Computed values

diffusion of the As interstitial or interstitialcy along the Σ5 (310)[001] symmetric tilt grain boundary in diamond-cubic Si, Q = 0 by GGA-PBEsol (remark: not checked against measurements) => defect segregation energy E_seg, referenced to the same defect in bulk silicon (negative if bound) -1.31 eV